Computed values

Q: What does rev-vdW-DF2 give for ring-opening reaction of cyclo[CCCH(O)CHCH]* to adsorbed CCHCHCH(C)O over Ru(10-11) (remark: this method missed its lab check; the saddle has no imaginary mode on a rigid slab; DFT didn't follow the whole path)?
A: The activation energy from the adsorbed reactant is 0.38 eV.